{"formula": "Pm-3n Mo3Si(110) on Pnma P2O5(100)", "xc": "r2SCAN+rVV10", "shortest distance across [Å]": 2.14, "interface dipole [eV]": -2.81}
{"formula": "BePt on amorphous HfSiO4", "xc": "DFT (r2SCAN)", "remark": "a learned potential made the glass", "work function of the parted electrode [eV]": 4.474, "unrelaxed work of separation [J/m²]": 1.548}